r2SCAN predicts that AlAu₃Mg₂(110) surface (Cmmm) (terminated by Au over Mg, Au and Al and, on the other side, terminated by Mg over Au and Al) has a mean surface energy of 1.05 J/m² and a mean tensile surface stress averaged over directions of 1.8 N/m.